Sc4BBi2 (001) in I4/mmm, tetragonal, 15.0 Å film
functional: r2SCAN+SOC
mean density of states in a window of roughly ±0.2 eV centred on EF: 0.712 states/eV per atom

barium tungsten oxide Ba2WO5 in Pnma, orthorhombic, Sc on the W site (Sc(W)), 1 in 4
functional: GGA-PBEsol
total spin moment per cell: 3 Bohr magnetons
largest single-site spin moment (m_max): 0.740 Bohr magnetons

copper rhenium cobalt silicide Cu2ReCo3Si3 in Amm2, orthorhombic
functional: r²SCAN
mean bond length at the Cu site for 15-fold coordination: 2.704 Å

intermetallic PdNiAuIn2 (11-20) in P3m1, trigonal, 4.4 Å film
functional: r²SCAN
mean density of states in a window of roughly ±0.2 eV centred on EF: 0.477 states/eV per atom

yttrium scandium oxide Y3ScO6 in R-3, rhombohedral
functional: SevenNet-0 (machine-learned potential)
formation enthalpy: -3.60 eV/atom

InAuZrTe3, (010) film, about 8 Å thick (on the ordered crystal's own axes), with Tl for the outermost In
functional: GGA-PBEsol
mean density of states in a window of roughly ±0.2 eV centred on EF: 0.142 states/eV per atom

Cu3Sc3Se4S2 in Cm, monoclinic
functional: DFT-LDA
remark: doubtful
me*: 0.71 m₀

strontium nickel aluminum germanide Sr3NiAl3Ge2 in P-62m, hexagonal
functional: GGA-PBEsol
elastic stiffness coefficient c33: 114.7 GPa
elastic stiffness coefficient c44: 56.57 GPa
Poisson's ratio (Voigt–Reuss–Hill average): 0.240